First-principles data

Crystal	System	Theory	Remark	Quadrupole coupling eQVzz/h of ⁵⁵Mn [MHz]
rutile germanium dioxide	Mn_{Ge} defect, charge -1, spin 2, about D2h symmetry, nucleus: Mn with 6 O at 1.92 to 2.04 Å, part of the defect and with the most spin	DD-PBE0 on HSE06 geometries	not checked against measurements	-83.4